Calculations on the gas-phase dissociative electron attachment e⁻ + AlCl → Al⁻ + Cl with ωB97M-V//ωB97X-D3(BJ) (remark: not checked against measurements) yield a thermodynamic energy threshold E_thr at 0 K of 4.98 eV.